First-principles data

At the BEEF-vdW level, MgPb3Se2Te2 [Cmmm] shows a photon energy at which the absorption coefficient reaches 10 μm⁻¹ of 1.667 eV, a 589 nm reflectivity of 56.87 %, a refractive index at 589 nm of 6.127, an extinction coefficient at 589 nm of 2.455, a refractive index at 193 nm of 1.409 and an extinction coefficient at 193 nm of 1.535.
According to MS1, BaPb2O3 [C2/c] (under 2 GPa pressure) has a photon energy at which the absorption coefficient reaches 10 μm⁻¹ of 2.539 eV, a 589 nm reflectivity of 23.38 %, a refractive index at 589 nm of 2.867, an extinction coefficient at 589 nm of 0.109, a refractive index at 193 nm of 1.547 and an extinction coefficient at 193 nm of 1.431.